formula & case & theory & remark & solution energy (taking up rock-salt CaO and giving off monoclinic HfO2) [eV per Ca] \\
\hline
substrate-free HfO2 film with a thickness of 6 cation layers, cut parallel to the (001) plane of the polar Pca21 crystal & polar axis c, 1×2 cell, with 2 × (OH⁻ added on the positive face and H⁺ added on the negative face), doped with 1 Ca for Hf and 1 O vacancy per 52 Å² cell, dopants in the outermost cation layer at the polarization's negative face & LDA on r2SCAN+rVV10 geometries & not checked against measurements & -1.063 \\